Computed values

gaseous WBr4I by ωB97M-V//ωB97X-D3(BJ) → ground-state spin multiplicity (2S+1) 2
C [Fd-3m], N on C's site next to Si on C's site, charge 0, spin 1/2, about Cs symmetry by r2SCAN on HSE06 geometries → total spin population on the C atoms 0.82 electrons, total spin population on the N atoms 0.17 electrons, total spin population on the Si atoms 0.00 electrons